DFT results

| Crystal | Space group | Theory | Remark | Result |
|---|---|---|---|---|
| Al2GeO4 | #40 | DFT (r2SCAN) | signs depend on the cell's orientation | optical-phonon contribution to the Pockels tensor element r13 2.16 pm/V; optical-phonon contribution to the Pockels tensor element r51 2.07 pm/V; optical-phonon contribution to the Pockels tensor element r23 1.55 pm/V; optical-phonon contribution to the Pockels tensor element r33 0.40 pm/V; optical-phonon contribution to the Pockels tensor element r42 0.76 pm/V |
| Sn4TeS3 | Pm | r2SCAN and r2SCAN+rVV10 | signs depend on the cell's orientation | optical-phonon contribution to the Pockels tensor element r33 -9.32 pm/V; optical-phonon contribution to the Pockels tensor element r11 10.1 pm/V; optical-phonon contribution to the Pockels tensor element r21 5.99 pm/V; optical-phonon contribution to the Pockels tensor element r13 -3.58 pm/V; optical-phonon contribution to the Pockels tensor element r23 -3.36 pm/V; optical-phonon contribution to the Pockels tensor element r62 4.63 pm/V |
| W7MoSe16 | P-6m2 | r2SCAN and r2SCAN+rVV10 | signs depend on the cell's orientation | optical-phonon contribution to the Pockels tensor element r22 0.01 pm/V |
| Bi2SrO4 | #80 | DFT (r2SCAN) | signs depend on the cell's orientation | optical-phonon contribution to the Pockels tensor element r33 -6.27 pm/V; optical-phonon contribution to the Pockels tensor element r41 2.30 pm/V; optical-phonon contribution to the Pockels tensor element r51 -2.01 pm/V; optical-phonon contribution to the Pockels tensor element r13 -0.82 pm/V |
| Ag2TeS3 | #9 | DFT (r2SCAN) | signs depend on the cell's orientation | optical-phonon contribution to the Pockels tensor element r33 6.07 pm/V; optical-phonon contribution to the Pockels tensor element r21 -1.24 pm/V; optical-phonon contribution to the Pockels tensor element r62 -0.71 pm/V; optical-phonon contribution to the Pockels tensor element r53 -0.35 pm/V; optical-phonon contribution to the Pockels tensor element r31 0.03 pm/V; optical-phonon contribution to the Pockels tensor element r11 0.15 pm/V |
| MgCaP2Se6 | #146 | r2SCAN and r2SCAN+rVV10 | signs depend on the cell's orientation | optical-phonon contribution to the Pockels tensor element r22 0.16 pm/V; optical-phonon contribution to the Pockels tensor element r33 -0.21 pm/V; optical-phonon contribution to the Pockels tensor element r11 -0.04 pm/V; optical-phonon contribution to the Pockels tensor element r41 0.06 pm/V; optical-phonon contribution to the Pockels tensor element r13 0.02 pm/V; optical-phonon contribution to the Pockels tensor element r51 0.00 pm/V |
| PbRbIO6 | #182 | DFT (r2SCAN) | signs depend on the cell's orientation | optical-phonon contribution to the Pockels tensor element r41 0.74 pm/V |
| Sr2InGaO5 | Cmc21 | DFT (r2SCAN) | signs depend on the cell's orientation | optical-phonon contribution to the Pockels tensor element r23 0.94 pm/V; optical-phonon contribution to the Pockels tensor element r33 -0.91 pm/V; optical-phonon contribution to the Pockels tensor element r42 0.32 pm/V; optical-phonon contribution to the Pockels tensor element r51 -0.42 pm/V; optical-phonon contribution to the Pockels tensor element r13 -0.24 pm/V |
| TiHf3Ba4O12 | #38 | DFT (r2SCAN) | signs depend on the cell's orientation | optical-phonon contribution to the Pockels tensor element r51 4.37 pm/V; optical-phonon contribution to the Pockels tensor element r33 2.96 pm/V; optical-phonon contribution to the Pockels tensor element r13 1.77 pm/V; optical-phonon contribution to the Pockels tensor element r42 1.69 pm/V; optical-phonon contribution to the Pockels tensor element r23 1.32 pm/V |
| Zn2CdMg2Te5 | #119 | r2SCAN and r2SCAN+rVV10 | signs depend on the cell's orientation | optical-phonon contribution to the Pockels tensor element r13 0.25 pm/V; optical-phonon contribution to the Pockels tensor element r51 0.07 pm/V |
| AlY3S6 | #36 | DFT (r2SCAN) | signs depend on the cell's orientation | optical-phonon contribution to the Pockels tensor element r33 1.18 pm/V; optical-phonon contribution to the Pockels tensor element r23 -0.81 pm/V; optical-phonon contribution to the Pockels tensor element r42 -0.30 pm/V; optical-phonon contribution to the Pockels tensor element r13 -0.29 pm/V; optical-phonon contribution to the Pockels tensor element r51 -0.27 pm/V |
| TiCu4S4 | #121 | DFT (r2SCAN) | signs depend on the cell's orientation | optical-phonon contribution to the Pockels tensor element r41 0.55 pm/V; optical-phonon contribution to the Pockels tensor element r63 0.52 pm/V |
| V5Rb3O14 | #157 | DFT (r2SCAN) | signs depend on the cell's orientation | optical-phonon contribution to the Pockels tensor element r51 11.2 pm/V; optical-phonon contribution to the Pockels tensor element r13 1.72 pm/V; optical-phonon contribution to the Pockels tensor element r11 -1.41 pm/V; optical-phonon contribution to the Pockels tensor element r33 -1.06 pm/V |
| Sr2VO7P | #8 | DFT (r2SCAN) | signs depend on the cell's orientation | optical-phonon contribution to the Pockels tensor element r11 -2.11 pm/V; optical-phonon contribution to the Pockels tensor element r13 1.06 pm/V; optical-phonon contribution to the Pockels tensor element r51 0.19 pm/V; optical-phonon contribution to the Pockels tensor element r62 0.53 pm/V; optical-phonon contribution to the Pockels tensor element r53 -0.11 pm/V; optical-phonon contribution to the Pockels tensor element r31 0.32 pm/V |
| Ca4SbPO | #107 | DFT (r2SCAN) | signs depend on the cell's orientation | optical-phonon contribution to the Pockels tensor element r13 1.36 pm/V; optical-phonon contribution to the Pockels tensor element r33 -0.03 pm/V; optical-phonon contribution to the Pockels tensor element r51 0.00 pm/V |
| In3ScS6 | #146 | DFT (r2SCAN) | signs depend on the cell's orientation | optical-phonon contribution to the Pockels tensor element r11 -0.83 pm/V; optical-phonon contribution to the Pockels tensor element r13 0.55 pm/V; optical-phonon contribution to the Pockels tensor element r51 0.52 pm/V; optical-phonon contribution to the Pockels tensor element r33 -0.64 pm/V; optical-phonon contribution to the Pockels tensor element r22 0.42 pm/V; optical-phonon contribution to the Pockels tensor element r41 0.05 pm/V |
| Y4C3 | #220 | DFT (r2SCAN) | signs depend on the cell's orientation | optical-phonon contribution to the Pockels tensor element r41 -5.21 pm/V |
| AlGaZn3Se6 | #146 | DFT (r2SCAN) | signs depend on the cell's orientation | optical-phonon contribution to the Pockels tensor element r33 -0.32 pm/V; optical-phonon contribution to the Pockels tensor element r51 0.32 pm/V; optical-phonon contribution to the Pockels tensor element r13 0.19 pm/V; optical-phonon contribution to the Pockels tensor element r22 -0.04 pm/V; optical-phonon contribution to the Pockels tensor element r41 0.12 pm/V; optical-phonon contribution to the Pockels tensor element r11 0.23 pm/V |
| Hg2CdZnS4 | I-42m | DFT (r2SCAN) | signs depend on the cell's orientation | optical-phonon contribution to the Pockels tensor element r41 6.83 pm/V; optical-phonon contribution to the Pockels tensor element r63 2.70 pm/V |
| SnMgN2 | #122 | DFT (r2SCAN) | signs depend on the cell's orientation | optical-phonon contribution to the Pockels tensor element r63 1.28 pm/V; optical-phonon contribution to the Pockels tensor element r41 1.05 pm/V |
| Pb5ZrTi4O15 | Cmm2 | DFT (r2SCAN) | signs depend on the cell's orientation | optical-phonon contribution to the Pockels tensor element r51 16.8 pm/V; optical-phonon contribution to the Pockels tensor element r42 15.9 pm/V; optical-phonon contribution to the Pockels tensor element r13 5.89 pm/V; optical-phonon contribution to the Pockels tensor element r23 5.85 pm/V; optical-phonon contribution to the Pockels tensor element r33 3.59 pm/V |
| chalcopyrite AgAlS2 | I-42d | DFT (r2SCAN) | signs depend on the cell's orientation | optical-phonon contribution to the Pockels tensor element r41 -1.14 pm/V; optical-phonon contribution to the Pockels tensor element r63 -1.15 pm/V |
| Cd3HgS4 | #215 | r2SCAN and r2SCAN+rVV10 | signs depend on the cell's orientation | optical-phonon contribution to the Pockels tensor element r41 -3.01 pm/V |
| wurtz-stannite CdAg2GeS4 | - | DFT (r2SCAN) | signs depend on the cell's orientation | optical-phonon contribution to the Pockels tensor element r33 -1.49 pm/V; optical-phonon contribution to the Pockels tensor element r23 1.23 pm/V; optical-phonon contribution to the Pockels tensor element r42 0.68 pm/V; optical-phonon contribution to the Pockels tensor element r51 1.14 pm/V; optical-phonon contribution to the Pockels tensor element r13 0.84 pm/V |